Calculated properties

BeCdSi2As4 [I-4], at 300 K; r2SCAN; 100 × F_cubic/F_harmonic at classical thermal displacements: 16; 4ph percentage of the scattering rate of heat-carrying modes: 9; coherence contribution to lattice thermal conductivity in percent: 0.00
Ca3SeS2 [P-3m1], at 600 K; r2SCAN; κ_L: 4.7 W/(m·K); monoisotopic lattice thermal conductivity: 4.8 W/(m·K); κ_ph with boundary scattering for 100 nm grains: 3.7 W/(m·K); lattice thermal diffusivity: 2.8 mm²/s; ρc_v: 1.69 MJ/(m³ K); specific-heat-weighted anharmonic phonon linewidth in percent of frequency: 2.1